Relaxed structures from a DFT study of a vacancy of O in BeO (P63mc)

They can include metastable forms and reference structures, such as a clean host or a free molecule. Learned potentials proposed many of the starting structures, and made any amorphous part.

A periodic cell (Be112O111, charge -4), relaxed in HSE06:
223
Lattice="-1.3454 -11.6513 4.3706 -9.4176 -6.9908 -4.3706 9.4176 2.3303 -8.7411" pbc="T T T"
Be 1.492 -3.802 -11.65
O -0.013 -7.792 -11.454
O -1.363 -5.452 -11.453
O 1.298 -5.539 -11.405
Be -0.005 -6.216 -10.896
O 2.736 -3.086 -10.935
O -1.446 -13.146 -9.311
O -0.005 -10.705 -9.328
O -1.37 -8.514 -9.275
O 1.362 -8.511 -9.27
O -2.702 -6.211 -9.28
Be 2.638 -3.142 -9.277
O 5.383 -1.553 -9.269
O -0.024 -6.227 -9.239
O 2.697 -6.215 -9.239
O 4.118 -3.925 -9.208
O 1.309 -3.911 -9.05
Be -1.266 -14.705 -8.784
Be -1.32 -10.101 -8.763
Be 1.319 -10.107 -8.771
Be -2.698 -7.761 -8.735
Be -0.006 -7.77 -8.741
Be 2.693 -7.757 -8.737
Be -1.349 -5.442 -8.725
Be 1.338 -5.415 -8.715
Be 4.041 -5.442 -8.712
Be 0.02 -3.135 -8.717
Be 5.388 -3.11 -8.708
Be 4.038 -0.773 -8.715
Be 6.729 -0.775 -8.74
Be 8.104 1.568 -8.739
Be 0.075 -13.199 -8.629
O 0.003 -12.498 -7.072
O -2.702 -12.426 -7.077
O 2.701 -12.418 -7.088
O -4.036 -10.111 -7.097
O -1.348 -10.109 -7.093
O 1.348 -10.111 -7.093
O 4.045 -10.094 -7.089
O -5.378 -7.776 -7.106
O -2.68 -7.76 -7.1
O 0.002 -7.783 -7.083
O 2.697 -7.781 -7.078
O 5.381 -7.766 -7.094
O 4.036 -5.451 -7.063
O -4.015 -5.425 -7.119
O -1.342 -5.44 -7.073
O 6.711 -5.428 -7.11
O 5.39 -3.098 -7.07
O 8.057 -3.104 -7.107
O 4.048 -0.767 -7.078
O 6.722 -0.776 -7.092
O -1.446 -14.763 -7.042
O 1.345 -5.476 -7.036
O -0.029 -3.098 -7.041
O 2.705 -3.103 -6.944
Be -4.029 -13.215 -6.556
Be -5.38 -10.873 -6.558
Be -2.692 -10.883 -6.554
Be -0.006 -10.926 -6.615
Be 2.694 -10.878 -6.567
Be -1.349 -8.557 -6.558
Be 1.345 -8.562 -6.565
Be 4.047 -8.543 -6.556
Be -5.397 -6.209 -6.552
Be 1.372 -3.872 -6.594
Be 2.693 -1.587 -6.557
Be 6.728 0.775 -6.556
Be -2.685 -15.549 -6.53
Be -1.348 -13.26 -6.534
Be 1.358 -13.172 -6.499
Be -4.037 -8.544 -6.511
Be -2.698 -6.215 -6.549
Be 0.003 -6.224 -6.545
Be 2.69 -6.219 -6.542
Be 5.386 -6.21 -6.548
Be -1.346 -3.883 -6.541
Be 4.011 -3.869 -6.549
Be 6.728 -3.885 -6.549
Be 5.379 -1.554 -6.544
Be 8.07 -1.563 -6.549
O -3.901 -8.63 -4.954
O -5.274 -6.195 -4.997
O -2.716 -15.553 -4.872
O -5.388 -15.535 -4.918
O -6.724 -13.209 -4.916
O -4.034 -13.223 -4.902
O -1.345 -13.217 -4.875
O -5.365 -10.911 -4.91
O -2.671 -10.912 -4.905
O 0 -10.877 -4.919
O 2.705 -10.863 -4.906
O 5.386 -10.874 -4.906
O -6.724 -8.67 -4.933
O 6.727 -8.551 -4.917
O -1.31 -8.549 -4.91
O 1.356 -8.547 -4.908
O 4.044 -8.543 -4.905
O -2.663 -6.211 -4.907
O 0.003 -6.22 -4.892
O 2.692 -6.22 -4.888
O 5.369 -6.213 -4.897
O -1.346 -3.885 -4.889
O 1.332 -3.892 -4.88
O 4.048 -3.895 -4.877
O 6.713 -3.861 -4.906
O 2.694 -1.538 -4.897
O 5.376 -1.547 -4.902
O 1.353 -13.118 -4.841
Be -5.385 -17.087 -4.373
Be -6.728 -14.759 -4.378
Be -4.036 -14.771 -4.363
Be -5.371 -12.437 -4.374
Be -2.68 -12.444 -4.372
Be -0.003 -12.431 -4.352
Be -6.702 -10.124 -4.362
Be -4.024 -10.076 -4.399
Be -1.344 -10.104 -4.396
Be 1.342 -10.108 -4.39
Be 4.046 -10.094 -4.376
Be -2.718 -7.785 -4.401
Be 0.003 -7.773 -4.379
Be 2.698 -7.77 -4.375
Be 5.411 -7.767 -4.367
Be -7.99 -7.749 -4.393
Be -4.063 -5.446 -4.392
Be -1.349 -5.444 -4.37
Be 1.344 -5.432 -4.371
Be 4.042 -5.438 -4.363
Be 6.727 -5.41 -4.362
Be -2.694 -3.108 -4.37
Be 0.004 -3.108 -4.367
Be 2.689 -3.106 -4.387
Be 5.382 -3.103 -4.362
Be 4.03 -0.774 -4.359
Be -6.004 -7.341 -4.25
O -6.705 -14.743 -2.757
O 1.333 -0.81 -2.791
O -4.037 -14.756 -2.713
O -8.058 -12.429 -2.735
O -5.372 -12.429 -2.723
O -2.699 -12.426 -2.719
O -0.012 -12.424 -2.706
O -6.718 -10.117 -2.706
O -4.044 -10.094 -2.73
O -1.352 -10.094 -2.737
O 1.342 -10.099 -2.736
O 4.033 -10.096 -2.728
O -2.702 -7.761 -2.73
O -0.003 -7.767 -2.731
O 2.686 -7.772 -2.728
O 5.361 -7.775 -2.717
O -5.437 -7.734 -2.699
O -4.025 -5.433 -2.716
O -1.341 -5.436 -2.717
O 1.345 -5.444 -2.717
O 4.035 -5.45 -2.714
O -2.687 -3.104 -2.714
O -0.002 -3.11 -2.714
O 2.692 -3.123 -2.731
Be -8.078 -15.538 -2.186
Be -5.39 -15.537 -2.185
Be -6.727 -13.209 -2.185
Be -4.037 -13.206 -2.185
Be -1.352 -13.21 -2.181
Be -8.071 -10.877 -2.179
Be -5.381 -10.87 -2.189
Be -2.704 -10.869 -2.205
Be -0.008 -10.879 -2.198
Be 2.692 -10.879 -2.191
Be -6.77 -8.53 -2.155
Be -4.08 -8.525 -2.242
Be -1.363 -8.539 -2.206
Be 1.339 -8.544 -2.2
Be 4.036 -8.545 -2.191
Be -2.696 -6.212 -2.193
Be 0 -6.214 -2.187
Be 2.692 -6.215 -2.188
Be -4.044 -3.888 -2.189
Be -1.341 -3.879 -2.181
Be 1.353 -3.878 -2.184
Be 0.021 -1.533 -2.18
Be 2.688 -1.54 -2.175
Be -9.417 -13.205 -2.142
Be -5.343 -6.224 -2.123
O -7.999 -15.402 -0.64
O -2.698 -10.878 -0.561
O -0.006 -10.867 -0.57
O 2.696 -10.871 -0.56
O -1.351 -8.535 -0.567
O 1.341 -8.531 -0.569
O -5.356 -15.517 -0.539
O -6.7 -13.167 -0.542
O -4.029 -13.2 -0.533
O -1.355 -13.205 -0.54
O -5.371 -10.867 -0.532
O -4.035 -8.552 -0.549
O -2.678 -6.21 -0.539
O 0 -6.213 -0.545
O -1.345 -3.882 -0.535
O 1.342 -3.906 -0.534
O -0.004 -1.559 -0.54
Be -8.773 -17.511 -0.371
Be -6.745 -14.758 -0.025
Be -5.38 -12.419 -0.005
Be -2.686 -12.424 -0.003
Be 0.002 -12.429 -0.018
Be -4.03 -10.09 -0.009
Be -1.353 -10.091 -0.031
Be 1.347 -10.091 -0.03
Be -2.699 -7.767 -0.011
Be -0.008 -7.766 -0.002
Be -1.344 -5.437 0.003
Be 1.346 -5.442 0.003
Be 0.012 -3.095 0.008
O -2.692 -12.428 1.642
O -1.385 -10.084 1.566
O 1.375 -10.075 1.551
O -0.014 -7.757 1.618
Be -4.026 -13.201 2.187
Be -2.663 -10.866 2.185
Be -0.009 -10.873 2.173
Be -1.336 -8.552 2.191

A periodic cell (Be112O111, charge -3, net moment 1 μB), relaxed in HSE06:
223
Lattice="-1.3454 -11.6513 4.3706 -9.4176 -6.9908 -4.3706 9.4176 2.3303 -8.7411" pbc="T T T"
Be 1.492 -3.899 -11.611
O -0.012 -7.793 -11.452
O -1.349 -5.445 -11.457
O 1.306 -5.55 -11.391
O 2.717 -3.076 -10.986
Be -0.009 -6.226 -10.89
O -1.389 -13.148 -9.299
O -0.007 -10.868 -9.276
O -1.35 -8.553 -9.273
O 1.343 -8.552 -9.266
O -2.69 -6.219 -9.282
Be 2.631 -3.134 -9.298
O 5.381 -1.554 -9.27
O -0.021 -6.239 -9.239
O 2.694 -6.231 -9.237
O 4.102 -3.92 -9.225
O 1.31 -3.917 -9.076
Be -1.267 -14.73 -8.813
Be 0.01 -12.479 -8.757
Be -1.347 -10.107 -8.74
Be 1.341 -10.114 -8.745
Be -2.694 -7.77 -8.736
Be -0.006 -7.775 -8.729
Be 2.689 -7.772 -8.731
Be -4.033 -5.44 -8.748
Be -1.343 -5.44 -8.73
Be 1.339 -5.418 -8.712
Be 4.035 -5.441 -8.715
Be 0.027 -3.133 -8.72
Be 5.38 -3.111 -8.713
Be 4.033 -0.776 -8.72
Be 6.728 -0.775 -8.741
Be 8.105 1.572 -8.742
O -1.383 -14.748 -7.099
O -2.695 -12.43 -7.085
O -0.004 -12.425 -7.09
O 2.695 -12.422 -7.092
O -4.035 -10.112 -7.094
O -1.349 -10.101 -7.088
O 1.346 -10.105 -7.087
O 4.04 -10.101 -7.089
O -5.376 -7.779 -7.107
O -2.679 -7.763 -7.102
O 0.002 -7.781 -7.079
O 2.693 -7.783 -7.078
O 5.376 -7.769 -7.097
O -4.014 -5.431 -7.121
O -1.34 -5.438 -7.077
O 4.036 -5.45 -7.067
O 6.715 -5.434 -7.103
O 5.392 -3.103 -7.072
O 8.07 -3.115 -7.09
O 4.047 -0.771 -7.082
O 6.728 -0.779 -7.09
O 1.345 -5.472 -7.039
O -0.026 -3.099 -7.047
O 2.703 -3.103 -6.945
Be -2.653 -15.536 -6.551
Be -4.027 -13.215 -6.555
Be -1.334 -13.245 -6.557
Be -5.382 -10.873 -6.556
Be -0.008 -10.886 -6.557
Be 2.696 -10.881 -6.559
Be 1.346 -8.553 -6.553
Be 4.044 -8.547 -6.556
Be -5.387 -6.218 -6.567
Be -2.694 -6.216 -6.552
Be 5.38 -6.214 -6.553
Be 1.372 -3.87 -6.586
Be 6.721 -3.89 -6.551
Be 2.692 -1.588 -6.554
Be 8.071 -1.565 -6.553
Be 6.735 0.778 -6.558
Be 1.342 -13.162 -6.53
Be -2.696 -10.884 -6.548
Be -4.037 -8.546 -6.511
Be -1.352 -8.547 -6.549
Be 0.004 -6.219 -6.543
Be 2.689 -6.217 -6.542
Be -1.344 -3.884 -6.543
Be 4.008 -3.869 -6.549
Be 5.379 -1.556 -6.547
O -5.291 -6.192 -5
O -5.383 -15.536 -4.914
O -2.701 -15.547 -4.891
O -6.726 -13.212 -4.905
O -4.033 -13.221 -4.903
O -1.338 -13.215 -4.894
O 1.345 -13.118 -4.865
O -5.372 -10.905 -4.907
O -2.674 -10.909 -4.904
O -0.001 -10.866 -4.904
O 2.704 -10.864 -4.905
O 5.39 -10.873 -4.905
O -6.735 -8.645 -4.929
O -3.918 -8.621 -4.947
O -1.316 -8.546 -4.906
O 1.356 -8.545 -4.903
O 4.046 -8.543 -4.905
O 6.731 -8.538 -4.924
O -2.668 -6.213 -4.908
O 0.002 -6.219 -4.891
O 2.695 -6.219 -4.888
O 5.378 -6.216 -4.901
O -1.351 -3.886 -4.889
O 1.33 -3.892 -4.877
O 4.049 -3.896 -4.876
O 6.72 -3.876 -4.902
O 5.383 -1.555 -4.903
O 2.692 -1.537 -4.892
Be -6.729 -14.766 -4.37
Be -4.029 -14.772 -4.369
Be -5.372 -12.437 -4.372
Be -2.678 -12.446 -4.375
Be -0.003 -12.432 -4.35
Be -6.708 -10.117 -4.363
Be -4.029 -10.076 -4.394
Be -1.35 -10.098 -4.382
Be 1.348 -10.102 -4.377
Be 4.048 -10.095 -4.374
Be -2.72 -7.785 -4.396
Be 0.002 -7.77 -4.374
Be 2.701 -7.768 -4.371
Be 5.407 -7.769 -4.369
Be -7.993 -7.714 -4.36
Be -4.06 -5.454 -4.394
Be -1.35 -5.444 -4.369
Be 1.344 -5.432 -4.368
Be 4.041 -5.438 -4.361
Be 6.721 -5.43 -4.364
Be -2.701 -3.115 -4.369
Be 0.002 -3.109 -4.364
Be 2.687 -3.106 -4.385
Be 5.378 -3.108 -4.359
Be 4.032 -0.778 -4.362
Be -5.936 -7.39 -4.243
O 1.332 -0.79 -2.77
O -6.723 -14.759 -2.733
O -4.039 -14.761 -2.716
O -8.074 -12.44 -2.718
O -5.381 -12.439 -2.718
O -2.699 -12.431 -2.721
O -0.012 -12.425 -2.708
O -6.723 -10.124 -2.703
O -4.048 -10.099 -2.726
O -1.354 -10.095 -2.731
O 1.346 -10.098 -2.731
O 4.041 -10.097 -2.727
O -2.702 -7.763 -2.726
O -0.002 -7.767 -2.727
O 2.694 -7.771 -2.724
O 5.38 -7.774 -2.719
O -5.431 -7.742 -2.695
O 4.037 -5.45 -2.711
O -4.029 -5.436 -2.72
O -1.342 -5.437 -2.714
O 1.346 -5.444 -2.711
O -2.692 -3.108 -2.714
O -0.003 -3.106 -2.708
O 2.69 -3.119 -2.726
Be -8.087 -15.571 -2.17
Be -5.388 -15.546 -2.188
Be -9.42 -13.222 -2.18
Be -6.729 -13.222 -2.181
Be -4.037 -13.213 -2.187
Be -1.351 -13.211 -2.179
Be -8.074 -10.882 -2.181
Be -5.383 -10.88 -2.187
Be -2.706 -10.874 -2.203
Be -0.007 -10.88 -2.197
Be 2.696 -10.881 -2.192
Be -4.072 -8.532 -2.232
Be -1.361 -8.539 -2.204
Be 1.344 -8.543 -2.199
Be 4.046 -8.546 -2.189
Be -2.697 -6.214 -2.191
Be 0 -6.214 -2.186
Be 2.694 -6.217 -2.183
Be -4.045 -3.891 -2.188
Be -1.342 -3.879 -2.181
Be 1.352 -3.878 -2.182
Be 0.019 -1.53 -2.178
Be 2.687 -1.538 -2.178
Be -6.759 -8.55 -2.144
Be -5.351 -6.218 -2.134
O -8.087 -15.496 -0.57
O -2.703 -10.882 -0.56
O -0.007 -10.868 -0.567
O 2.702 -10.875 -0.562
O -1.351 -8.536 -0.563
O 1.343 -8.532 -0.567
O -5.375 -15.53 -0.54
O -6.725 -13.205 -0.534
O -4.038 -13.209 -0.534
O -1.355 -13.205 -0.535
O -5.383 -10.884 -0.53
O -4.039 -8.554 -0.545
O -2.681 -6.21 -0.534
O -0.001 -6.215 -0.538
O -1.343 -3.881 -0.53
O 1.342 -3.903 -0.527
O 0.007 -1.539 -0.536
Be -8.668 -17.479 -0.379
Be -6.764 -14.808 -0.016
Be -5.386 -12.438 -0.002
Be -2.691 -12.429 -0.004
Be 0.001 -12.426 -0.01
Be -4.038 -10.097 -0.01
Be -1.357 -10.094 -0.037
Be 1.352 -10.094 -0.04
Be -2.7 -7.769 -0.012
Be -0.005 -7.773 -0.009
Be -1.345 -5.438 0.001
Be 1.344 -5.443 0.003
Be 0.013 -3.087 0.006
O 1.38 -10.076 1.544
O -2.695 -12.429 1.643
O -1.387 -10.082 1.566
O -0.01 -7.768 1.626
Be -4.028 -13.204 2.187
Be -2.673 -10.869 2.175
Be -0.007 -10.845 2.163
Be -1.342 -8.562 2.177

A periodic cell (Be112O111, charge -2), relaxed in HSE06:
223
Lattice="-1.3454 -11.6513 4.3706 -9.4176 -6.9908 -4.3706 9.4176 2.3303 -8.7411" pbc="T T T"
Be 1.345 -3.832 -11.559
O -0.007 -7.78 -11.452
O -1.338 -5.439 -11.451
O 1.344 -5.53 -11.389
O 2.724 -3.081 -11.273
Be 0.006 -6.211 -10.888
O -1.322 -13.23 -9.298
O 0 -10.885 -9.276
O -1.347 -8.555 -9.27
O 1.344 -8.551 -9.267
O -2.691 -6.222 -9.273
O 5.386 -1.554 -9.27
O -0.013 -6.229 -9.239
O 2.704 -6.228 -9.24
O 4.063 -3.9 -9.225
Be -1.022 -14.952 -9.107
O 1.345 -3.898 -9.062
Be -4.034 -5.439 -8.751
Be 0.026 -3.125 -8.756
Be 2.664 -3.125 -8.755
Be -0.001 -12.481 -8.735
Be -1.341 -10.115 -8.74
Be 1.34 -10.113 -8.741
Be -2.69 -7.772 -8.74
Be -0.002 -7.77 -8.731
Be 2.691 -7.77 -8.73
Be -1.346 -5.438 -8.72
Be 1.346 -5.41 -8.721
Be 4.038 -5.438 -8.72
Be 5.38 -3.112 -8.728
Be 4.034 -0.778 -8.736
Be 6.731 -0.771 -8.742
Be 8.115 1.577 -8.736
O -2.691 -12.424 -7.081
O -0.001 -12.428 -7.079
O 2.69 -12.425 -7.082
O -4.037 -10.096 -7.087
O -1.347 -10.101 -7.087
O 1.346 -10.102 -7.088
O 4.038 -10.102 -7.09
O -5.383 -7.771 -7.112
O -2.695 -7.77 -7.088
O -0.003 -7.779 -7.078
O 2.695 -7.781 -7.078
O 5.377 -7.772 -7.102
O -4.034 -5.44 -7.102
O -1.352 -5.446 -7.066
O 4.043 -5.446 -7.067
O 6.729 -5.435 -7.098
O 5.395 -3.107 -7.075
O 8.074 -3.111 -7.091
O 4.05 -0.774 -7.087
O 6.732 -0.777 -7.089
O 1.346 -5.47 -7.037
O -0.026 -3.099 -7.046
O 2.714 -3.099 -7.046
O -1.38 -14.733 -6.903
Be -4.019 -13.213 -6.557
Be -5.386 -10.868 -6.557
Be -2.692 -10.885 -6.557
Be 0 -10.893 -6.558
Be 2.692 -10.886 -6.558
Be -1.351 -8.55 -6.556
Be 1.348 -8.552 -6.555
Be -4.049 -8.541 -6.557
Be 4.048 -8.549 -6.554
Be -5.404 -6.213 -6.595
Be -2.703 -6.213 -6.55
Be 5.395 -6.221 -6.553
Be 1.345 -3.883 -6.585
Be 2.697 -1.558 -6.557
Be 5.389 -1.556 -6.554
Be 8.075 -1.559 -6.553
Be 6.744 0.783 -6.557
Be -2.648 -15.523 -6.522
Be -1.335 -13.238 -6.523
Be 1.334 -13.238 -6.523
Be -0.001 -6.219 -6.543
Be 2.693 -6.221 -6.542
Be -1.351 -3.881 -6.547
Be 4.039 -3.883 -6.546
Be 6.734 -3.896 -6.549
O 6.798 -8.561 -4.957
O -5.455 -6.229 -4.957
O -2.719 -15.552 -4.855
O -5.387 -15.535 -4.91
O -6.728 -13.199 -4.909
O -4.04 -13.206 -4.9
O -1.348 -13.175 -4.856
O 1.347 -13.175 -4.856
O -5.391 -10.867 -4.905
O -2.701 -10.867 -4.904
O 0 -10.862 -4.903
O 2.703 -10.867 -4.905
O 5.399 -10.871 -4.906
O -6.752 -8.524 -4.903
O -4.056 -8.537 -4.908
O -1.355 -8.539 -4.907
O 1.353 -8.54 -4.906
O 4.068 -8.544 -4.906
O -2.724 -6.213 -4.902
O -0.012 -6.214 -4.892
O 2.702 -6.218 -4.891
O 5.403 -6.227 -4.902
O -1.36 -3.887 -4.891
O 1.344 -3.883 -4.897
O 4.045 -3.891 -4.89
O 6.736 -3.902 -4.899
O 5.387 -1.563 -4.904
O 2.694 -1.55 -4.909
Be -6.731 -14.758 -4.377
Be -4.037 -14.765 -4.359
Be -5.383 -12.425 -4.372
Be -2.689 -12.43 -4.365
Be 0 -12.429 -4.356
Be -6.739 -10.076 -4.363
Be -4.049 -10.087 -4.376
Be -1.351 -10.096 -4.381
Be 1.351 -10.098 -4.381
Be 4.057 -10.095 -4.377
Be -2.714 -7.762 -4.377
Be -0.002 -7.765 -4.379
Be 2.715 -7.769 -4.375
Be 5.461 -7.778 -4.371
Be -5.428 -7.741 -4.365
Be 6.769 -5.486 -4.36
Be -4.118 -5.447 -4.37
Be -1.369 -5.438 -4.368
Be 1.346 -5.432 -4.374
Be 4.056 -5.446 -4.365
Be -2.712 -3.119 -4.367
Be -0.002 -3.103 -4.372
Be 2.689 -3.104 -4.372
Be 5.392 -3.12 -4.367
Be 4.037 -0.779 -4.384
Be -8.073 -7.699 -4.277
O 1.344 -0.757 -2.763
O -6.733 -14.755 -2.73
O -4.053 -14.76 -2.706
O -8.075 -12.43 -2.72
O -5.388 -12.431 -2.72
O -2.707 -12.426 -2.717
O -0.001 -12.425 -2.708
O -6.724 -10.11 -2.712
O -4.047 -10.094 -2.728
O -1.353 -10.093 -2.736
O 1.352 -10.094 -2.736
O 4.049 -10.095 -2.728
O -5.39 -7.767 -2.711
O -2.701 -7.763 -2.73
O -0.001 -7.761 -2.737
O 2.7 -7.764 -2.73
O 5.389 -7.772 -2.72
O -4.044 -5.442 -2.719
O -1.351 -5.434 -2.718
O 1.347 -5.432 -2.719
O 4.041 -5.436 -2.715
O -2.697 -3.11 -2.717
O 0 -3.097 -2.716
O 2.687 -3.096 -2.716
Be -8.096 -15.562 -2.197
Be -5.4 -15.54 -2.185
Be -9.418 -13.218 -2.185
Be -6.735 -13.216 -2.183
Be -4.046 -13.21 -2.184
Be -1.353 -13.209 -2.186
Be -8.074 -10.874 -2.18
Be -5.389 -10.878 -2.186
Be -2.706 -10.876 -2.205
Be -0.001 -10.875 -2.209
Be 2.707 -10.876 -2.206
Be -4.053 -8.535 -2.189
Be -1.353 -8.534 -2.211
Be 1.35 -8.535 -2.211
Be 4.054 -8.541 -2.194
Be -5.425 -6.201 -2.151
Be -2.708 -6.207 -2.19
Be -0.002 -6.206 -2.193
Be 2.696 -6.21 -2.19
Be -4.053 -3.893 -2.186
Be -1.346 -3.874 -2.186
Be 1.344 -3.871 -2.185
Be 0.021 -1.517 -2.185
Be 2.666 -1.517 -2.185
Be -6.734 -8.54 -2.147
O -8.098 -15.559 -0.557
O -2.71 -10.883 -0.573
O -0.001 -10.866 -0.582
O 2.708 -10.881 -0.573
O -1.347 -8.525 -0.579
O 1.346 -8.524 -0.58
O -5.405 -15.547 -0.534
O -6.736 -13.221 -0.533
O -4.047 -13.215 -0.535
O -1.352 -13.201 -0.538
O -5.386 -10.886 -0.534
O -4.032 -8.55 -0.535
O -2.686 -6.209 -0.536
O 0.001 -6.204 -0.545
O -1.339 -3.876 -0.534
O 1.344 -3.878 -0.531
O 0.023 -1.533 -0.532
Be -8.398 -17.282 -0.366
Be -1.363 -10.087 -0.075
Be 1.36 -10.087 -0.076
Be -6.771 -14.806 0.009
Be -5.392 -12.442 0
Be -2.696 -12.432 -0.013
Be -0.002 -12.417 -0.017
Be -4.039 -10.102 -0.009
Be -2.69 -7.766 -0.005
Be -0.001 -7.764 -0.023
Be -1.345 -5.432 -0.002
Be 1.345 -5.431 0
Be 0.008 -3.085 0.008
O -1.4 -10.07 1.509
O 1.397 -10.069 1.509
O -2.693 -12.434 1.629
O -0.002 -7.763 1.617
Be -2.671 -10.876 2.146
Be -0.001 -10.77 2.102
Be -4.028 -13.205 2.184
Be -1.326 -8.571 2.174
